Computed values

DD-PBE0 predicts that H interstitial in amorphous In-Sn-Zn-O (In:Sn:Zn = 4:1:1) (remark: a learned potential made the glass; not checked against measurements; only 5 of 18 sites gave a value; in r2SCAN it would probably ionise first at some sites; a larger cell would probably lower r2SCAN's barrier at most sites) has a σ_sites of the minimum single-hop barrier for H moving from a metal to a hydroxyl, q = -1 of 0.36 eV.